Relaxed structures from a DFT study of SiHI2 adsorbed on Ni/Si-terminated NiSi(111) precovered with 6.9 Cl per nm²

They can include metastable forms and reference structures, such as a clean host or a free molecule. Learned potentials proposed many of the starting structures, and made any amorphous part.

A slab (Cl8HI2Ni42Si49), relaxed in rev-vdW-DF2 with the first 51 atoms held:
102
Lattice="12.2077 0 0 -3.6401 9.4845 0 0 0 25" pbc="T T F"
Si 10.925 0.632 6
Si 5.643 3.794 6
Si 0.36 6.955 6
Ni 10.224 2.833 6.214
Ni 4.942 5.995 6.214
Ni -0.341 9.156 6.214
Si 5.426 0.475 6.349
Si 0.144 3.637 6.349
Si 7.069 6.798 6.349
Si 1.746 1.488 6.425
Si 8.671 4.65 6.425
Si 3.389 7.811 6.425
Ni 3.874 2.291 6.56
Ni -1.409 5.453 6.56
Ni 5.516 8.614 6.56
Si 8.455 1.331 6.774
Si 3.172 4.492 6.774
Si -2.11 7.654 6.774
Ni 6.365 2.25 7.511
Ni 1.083 5.412 7.511
Ni 8.008 8.573 7.511
Ni -0.119 1.743 7.78
Ni 6.806 4.905 7.78
Ni 1.523 8.066 7.78
Si 9.998 2.662 8.517
Si 4.716 5.824 8.517
Si -0.567 8.985 8.517
Ni 2.372 1.702 8.731
Ni 9.297 4.863 8.731
Ni 4.015 8.025 8.731
Si 6.102 0.357 8.942
Si 4.499 2.505 8.866
Si 0.82 3.518 8.942
Si -0.783 5.667 8.866
Si 7.745 6.68 8.942
Si 6.142 8.828 8.866
Ni 8.229 1.16 9.077
Ni 2.947 4.321 9.077
Ni -2.336 7.483 9.077
Si 0.603 0.2 9.291
Si 7.528 3.361 9.291
Si 2.246 6.522 9.291
Ni 10.721 1.119 10.028
Ni 5.438 4.28 10.028
Ni 0.156 7.441 10.028
Ni 4.236 0.612 10.296
Ni -1.046 3.773 10.296
Ni 5.879 6.934 10.296
Si 2.147 1.531 11.033
Si 9.072 4.692 11.033
Si 3.789 7.854 11.033
Ni 1.442 3.761 11.204
Ni 8.374 6.932 11.207
Ni 6.695 0.58 11.303
Si 8.838 1.382 11.405
Si 5.149 2.403 11.379
Si 3.57 4.547 11.4
Si -0.109 5.559 11.426
Si -1.704 7.719 11.403
Si 6.793 8.727 11.397
Ni 0.386 0.057 11.571
Ni 7.313 3.219 11.602
Ni 2.044 6.355 11.568
Si 6.631 5.414 11.742
Si -0.307 2.256 11.751
Si 1.283 8.547 11.848
Ni 9.714 3.113 12.712
Ni 4.441 6.255 12.732
Ni 3.279 2.639 12.812
Ni -1.97 5.784 12.817
Ni -0.882 9.439 12.756
Ni 4.935 8.932 12.866
Ni 5.739 2.429 13.535
Si 8.257 6.671 13.547
Si 1.31 3.564 13.559
Ni 0.494 5.728 13.624
Ni 7.386 8.823 13.552
Si 6.556 0.27 13.678
Ni -0.477 1.905 13.883
Ni 6.533 4.981 13.873
Si 0.875 0.014 13.986
Si 7.822 2.984 14.01
Si 2.591 6.507 13.992
Si 9.547 1.117 14.148
Si 4.34 4.248 14.052
Ni 1.049 8.268 14.084
Si -1.073 4.151 14.231
Si 5.895 7.246 14.235
Si -1.115 7.421 14.166
Si 4.104 1.049 14.3
H 0.78 8.225 15.688
Cl 0.597 1.125 15.851
Cl 7.548 4.121 15.869
Cl 3.971 4.399 16.105
Si 2.146 7.472 16.116
Cl 9.512 1.168 16.244
Cl -1.763 7.474 16.191
Cl 3.717 1.246 16.324
Cl -1.361 4.183 16.274
Cl 5.802 7.246 16.307
I 3.088 9.304 17.458
I 1.287 5.93 17.836

A slab (Cl8HI2Ni42Si49), relaxed in rev-vdW-DF2 with the first 51 atoms held:
102
Lattice="12.2077 0 0 -3.6401 9.4845 0 0 0 25" pbc="T T F"
Si 10.925 0.632 6
Si 5.643 3.794 6
Si 0.36 6.955 6
Ni 10.224 2.833 6.214
Ni 4.942 5.995 6.214
Ni -0.341 9.156 6.214
Si 5.426 0.475 6.349
Si 0.144 3.637 6.349
Si 7.069 6.798 6.349
Si 1.746 1.488 6.425
Si 8.671 4.65 6.425
Si 3.389 7.811 6.425
Ni 3.874 2.291 6.56
Ni -1.409 5.453 6.56
Ni 5.516 8.614 6.56
Si 8.455 1.331 6.774
Si 3.172 4.492 6.774
Si -2.11 7.654 6.774
Ni 6.365 2.25 7.511
Ni 1.083 5.412 7.511
Ni 8.008 8.573 7.511
Ni -0.119 1.743 7.78
Ni 6.806 4.905 7.78
Ni 1.523 8.066 7.78
Si 9.998 2.662 8.517
Si 4.716 5.824 8.517
Si -0.567 8.985 8.517
Ni 2.372 1.702 8.731
Ni 9.297 4.863 8.731
Ni 4.015 8.025 8.731
Si 6.102 0.357 8.942
Si 4.499 2.505 8.866
Si 0.82 3.518 8.942
Si -0.783 5.667 8.866
Si 7.745 6.68 8.942
Si 6.142 8.828 8.866
Ni 8.229 1.16 9.077
Ni 2.947 4.321 9.077
Ni -2.336 7.483 9.077
Si 0.603 0.2 9.291
Si 7.528 3.361 9.291
Si 2.246 6.522 9.291
Ni 10.721 1.119 10.028
Ni 5.438 4.28 10.028
Ni 0.156 7.441 10.028
Ni 4.236 0.612 10.296
Ni -1.046 3.773 10.296
Ni 5.879 6.934 10.296
Si 2.147 1.531 11.033
Si 9.072 4.692 11.033
Si 3.789 7.854 11.033
Ni 1.451 3.737 11.169
Ni 8.365 6.935 11.219
Ni 6.673 0.563 11.323
Si 8.825 1.357 11.421
Si 5.166 2.392 11.372
Si 3.578 4.522 11.405
Si -1.702 7.71 11.376
Si 6.769 8.732 11.397
Si -0.112 5.547 11.487
Ni 0.378 0.061 11.593
Ni 7.325 3.205 11.618
Ni 2.014 6.289 11.558
Si -0.309 2.257 11.736
Si 6.643 5.404 11.73
Si 1.278 8.52 11.852
Ni 9.732 3.103 12.705
Ni 4.5 6.238 12.688
Ni -0.843 9.483 12.671
Ni 3.284 2.625 12.803
Ni -1.975 5.733 12.835
Ni 4.892 8.934 12.897
Ni 5.761 2.374 13.521
Si 1.307 3.553 13.517
Ni 7.362 8.798 13.55
Si 8.249 6.65 13.565
Si 2.625 6.855 13.716
Ni 0.528 5.774 13.822
Ni -0.457 1.874 13.863
Ni 6.563 4.948 13.871
Si 7.844 2.89 14.025
Si 4.384 4.232 13.979
Si -1.243 7.523 13.964
Si -2.764 9.413 13.975
Si 6.644 0.257 14.121
Ni 0.965 8.318 14.12
Si 9.561 1.095 14.205
Si 4.105 1.081 14.322
Si -1.049 4.114 14.261
Si 5.886 7.226 14.258
Cl 0.701 1.104 15.795
H 0.889 8.31 15.767
Cl 7.585 4.083 15.859
Cl 3.767 4.51 15.948
Si 0.529 6.75 15.893
Cl 6.812 0.052 16.23
Cl 9.683 1.078 16.301
Cl -1.229 4.007 16.339
Cl 5.711 7.2 16.319
Cl 3.778 1.339 16.357
I -1.786 7.374 16.866
I 1.765 6.367 18.002

A slab (Cl8HI2Ni42Si49), relaxed in rev-vdW-DF2 with the first 51 atoms held:
102
Lattice="12.2077 0 0 -3.6401 9.4845 0 0 0 25" pbc="T T F"
Si 10.925 0.632 6
Si 5.643 3.794 6
Si 0.36 6.955 6
Ni 10.224 2.833 6.214
Ni 4.942 5.995 6.214
Ni -0.341 9.156 6.214
Si 5.426 0.475 6.349
Si 0.144 3.637 6.349
Si 7.069 6.798 6.349
Si 1.746 1.488 6.425
Si 8.671 4.65 6.425
Si 3.389 7.811 6.425
Ni 3.874 2.291 6.56
Ni -1.409 5.453 6.56
Ni 5.516 8.614 6.56
Si 8.455 1.331 6.774
Si 3.172 4.492 6.774
Si -2.11 7.654 6.774
Ni 6.365 2.25 7.511
Ni 1.083 5.412 7.511
Ni 8.008 8.573 7.511
Ni -0.119 1.743 7.78
Ni 6.806 4.905 7.78
Ni 1.523 8.066 7.78
Si 9.998 2.662 8.517
Si 4.716 5.824 8.517
Si -0.567 8.985 8.517
Ni 2.372 1.702 8.731
Ni 9.297 4.863 8.731
Ni 4.015 8.025 8.731
Si 6.102 0.357 8.942
Si 4.499 2.505 8.866
Si 0.82 3.518 8.942
Si -0.783 5.667 8.866
Si 7.745 6.68 8.942
Si 6.142 8.828 8.866
Ni 8.229 1.16 9.077
Ni 2.947 4.321 9.077
Ni -2.336 7.483 9.077
Si 0.603 0.2 9.291
Si 7.528 3.361 9.291
Si 2.246 6.522 9.291
Ni 10.721 1.119 10.028
Ni 5.438 4.28 10.028
Ni 0.156 7.441 10.028
Ni 4.236 0.612 10.296
Ni -1.046 3.773 10.296
Ni 5.879 6.934 10.296
Si 2.147 1.531 11.033
Si 9.072 4.692 11.033
Si 3.789 7.854 11.033
Ni 6.733 0.608 11.207
Ni 8.365 6.922 11.205
Ni 1.417 3.742 11.302
Si 8.866 1.39 11.413
Si 5.151 2.403 11.399
Si 3.559 4.543 11.408
Si -0.133 5.561 11.389
Si -1.712 7.694 11.414
Si 6.812 8.716 11.445
Ni 0.398 0.011 11.545
Ni 7.315 3.209 11.568
Ni 2.028 6.376 11.606
Si 1.353 8.576 11.743
Si -0.359 2.221 11.818
Si 6.619 5.413 11.75
Ni 4.423 6.277 12.721
Ni -0.836 9.412 12.735
Ni 9.69 3.101 12.775
Ni -2.005 5.778 12.822
Ni 4.965 8.96 12.842
Ni 3.293 2.607 12.872
Si 6.608 0.338 13.546
Ni 5.747 2.498 13.555
Ni 0.451 5.563 13.553
Si 8.228 6.708 13.558
Si 1.257 3.394 13.672
Ni 7.444 8.888 13.652
Si 0.952 0.279 13.935
Ni 6.432 5.075 13.882
Ni 1.232 8.141 13.877
Si 7.796 3.211 13.984
Si 2.529 6.156 14.014
Ni -0.582 1.936 14.065
Si -0.951 7.389 14.057
Si 4.256 0.926 14.244
Si 9.494 1.113 14.198
Si 4.259 4.275 14.155
Si 5.85 7.32 14.241
Si -1.183 4.178 14.337
H 1.434 0.514 15.581
Cl 7.482 4.311 15.857
Cl 2.245 7.298 15.873
Si 0.17 1.446 16.14
Cl -1.39 7.559 16.097
Cl 8.757 1.194 16.185
Cl 4.202 4.335 16.25
Cl 4.118 0.938 16.313
Cl -1.634 4.397 16.346
Cl 5.558 7.361 16.283
I 1.378 3.114 17.5
I 8.084 9.279 17.864

A slab (Cl8HI2Ni42Si49), relaxed in rev-vdW-DF2 with the first 51 atoms held:
102
Lattice="12.2077 0 0 -3.6401 9.4845 0 0 0 25" pbc="T T F"
Si 10.925 0.632 6
Si 5.643 3.794 6
Si 0.36 6.955 6
Ni 10.224 2.833 6.214
Ni 4.942 5.995 6.214
Ni -0.341 9.156 6.214
Si 5.426 0.475 6.349
Si 0.144 3.637 6.349
Si 7.069 6.798 6.349
Si 1.746 1.488 6.425
Si 8.671 4.65 6.425
Si 3.389 7.811 6.425
Ni 3.874 2.291 6.56
Ni -1.409 5.453 6.56
Ni 5.516 8.614 6.56
Si 8.455 1.331 6.774
Si 3.172 4.492 6.774
Si -2.11 7.654 6.774
Ni 6.365 2.25 7.511
Ni 1.083 5.412 7.511
Ni 8.008 8.573 7.511
Ni -0.119 1.743 7.78
Ni 6.806 4.905 7.78
Ni 1.523 8.066 7.78
Si 9.998 2.662 8.517
Si 4.716 5.824 8.517
Si -0.567 8.985 8.517
Ni 2.372 1.702 8.731
Ni 9.297 4.863 8.731
Ni 4.015 8.025 8.731
Si 6.102 0.357 8.942
Si 4.499 2.505 8.866
Si 0.82 3.518 8.942
Si -0.783 5.667 8.866
Si 7.745 6.68 8.942
Si 6.142 8.828 8.866
Ni 8.229 1.16 9.077
Ni 2.947 4.321 9.077
Ni -2.336 7.483 9.077
Si 0.603 0.2 9.291
Si 7.528 3.361 9.291
Si 2.246 6.522 9.291
Ni 10.721 1.119 10.028
Ni 5.438 4.28 10.028
Ni 0.156 7.441 10.028
Ni 4.236 0.612 10.296
Ni -1.046 3.773 10.296
Ni 5.879 6.934 10.296
Si 2.147 1.531 11.033
Si 9.072 4.692 11.033
Si 3.789 7.854 11.033
Ni 6.712 0.6 11.213
Ni 8.367 6.919 11.227
Ni 1.405 3.748 11.297
Si 8.838 1.387 11.393
Si 5.129 2.401 11.429
Si 3.549 4.532 11.412
Si -0.118 5.564 11.4
Si -1.709 7.691 11.39
Si 6.786 8.728 11.373
Ni 0.391 0.048 11.596
Ni 7.294 3.21 11.573
Ni 2.036 6.378 11.606
Si -0.336 2.226 11.769
Si 6.608 5.402 11.757
Si 1.319 8.568 11.757
Ni 9.7 3.081 12.735
Ni 4.454 6.289 12.686
Ni -0.838 9.417 12.688
Ni -1.976 5.753 12.825
Ni 4.928 8.944 12.829
Ni 3.237 2.63 12.895
Ni 7.364 8.801 13.518
Si 6.589 0.371 13.556
Ni 5.716 2.506 13.604
Ni 0.463 5.634 13.574
Si 8.243 6.643 13.565
Ni -0.407 1.778 13.913
Ni 6.454 5.034 13.915
Ni 1.184 8.162 13.894
Si -2.723 9.191 13.948
Si 7.813 3.121 13.982
Si 2.563 6.178 13.991
Si 9.539 1.098 14.111
Si 1.425 3.537 14.115
Si 4.25 4.322 14.081
Si 4.193 0.928 14.233
Si -1.043 4.048 14.186
Si 5.858 7.288 14.24
Si -1.018 7.365 14.204
Cl 0.553 0.748 15.835
Cl 2.453 7.5 15.78
Cl 7.605 4.224 15.891
Cl 9.141 1.129 16.182
Cl 3.962 0.878 16.302
Cl -1.333 4.005 16.277
Cl -1.299 7.31 16.298
Cl 5.83 7.377 16.322
Si 1.53 3.958 16.555
I 4.096 4.337 16.809
H 1.119 5.347 16.894
I 1.146 2.696 18.671

A slab (Cl8HI2Ni42Si49), relaxed in rev-vdW-DF2 with the first 51 atoms held:
102
Lattice="12.2077 0 0 -3.6401 9.4845 0 0 0 25" pbc="T T F"
Si 10.925 0.632 6
Si 5.643 3.794 6
Si 0.36 6.955 6
Ni 10.224 2.833 6.214
Ni 4.942 5.995 6.214
Ni -0.341 9.156 6.214
Si 5.426 0.475 6.349
Si 0.144 3.637 6.349
Si 7.069 6.798 6.349
Si 1.746 1.488 6.425
Si 8.671 4.65 6.425
Si 3.389 7.811 6.425
Ni 3.874 2.291 6.56
Ni -1.409 5.453 6.56
Ni 5.516 8.614 6.56
Si 8.455 1.331 6.774
Si 3.172 4.492 6.774
Si -2.11 7.654 6.774
Ni 6.365 2.25 7.511
Ni 1.083 5.412 7.511
Ni 8.008 8.573 7.511
Ni -0.119 1.743 7.78
Ni 6.806 4.905 7.78
Ni 1.523 8.066 7.78
Si 9.998 2.662 8.517
Si 4.716 5.824 8.517
Si -0.567 8.985 8.517
Ni 2.372 1.702 8.731
Ni 9.297 4.863 8.731
Ni 4.015 8.025 8.731
Si 6.102 0.357 8.942
Si 4.499 2.505 8.866
Si 0.82 3.518 8.942
Si -0.783 5.667 8.866
Si 7.745 6.68 8.942
Si 6.142 8.828 8.866
Ni 8.229 1.16 9.077
Ni 2.947 4.321 9.077
Ni -2.336 7.483 9.077
Si 0.603 0.2 9.291
Si 7.528 3.361 9.291
Si 2.246 6.522 9.291
Ni 10.721 1.119 10.028
Ni 5.438 4.28 10.028
Ni 0.156 7.441 10.028
Ni 4.236 0.612 10.296
Ni -1.046 3.773 10.296
Ni 5.879 6.934 10.296
Si 2.147 1.531 11.033
Si 9.072 4.692 11.033
Si 3.789 7.854 11.033
Ni 1.442 3.761 11.213
Ni 8.36 6.929 11.216
Ni 6.708 0.595 11.267
Si 8.84 1.391 11.403
Si 5.146 2.404 11.408
Si 3.568 4.554 11.405
Si -0.132 5.564 11.399
Si -1.713 7.715 11.401
Si 6.776 8.73 11.399
Ni 0.379 0.064 11.588
Ni 7.31 3.226 11.611
Ni 2.022 6.378 11.569
Si -0.32 2.252 11.751
Si 6.597 5.41 11.758
Si 1.298 8.567 11.821
Ni 9.723 3.11 12.717
Ni -0.845 9.443 12.721
Ni 3.281 2.629 12.843
Ni -1.994 5.783 12.824
Ni 4.419 6.268 12.758
Ni 4.909 8.958 12.866
Si 6.529 0.324 13.634
Ni 5.72 2.483 13.578
Si 1.32 3.569 13.558
Ni 0.431 5.706 13.573
Si 8.235 6.697 13.554
Ni 7.348 8.832 13.557
Ni -0.438 1.86 13.884
Ni 6.498 5.017 13.902
Si -2.753 9.34 13.945
Si 7.824 2.998 14.01
Si 2.52 6.292 13.979
Ni 1.111 8.211 14.003
Si 4.279 4.274 14.117
Si 9.533 1.13 14.164
Si -1.057 4.112 14.241
Si -1.102 7.413 14.197
Si 5.84 7.277 14.262
Si 4.112 1.021 14.377
Cl 0.764 1.024 15.785
Cl 7.701 4.271 15.807
Cl 2.245 7.273 15.919
Cl 3.962 4.259 16.2
Cl -1.664 7.325 16.242
Cl 9.561 1.13 16.269
Cl -1.089 4.127 16.317
Cl 5.671 7.29 16.327
Si 4.052 0.831 16.822
H 0.174 8.884 17.125
I 6.399 1.196 17.455
I 2.647 1.976 18.521
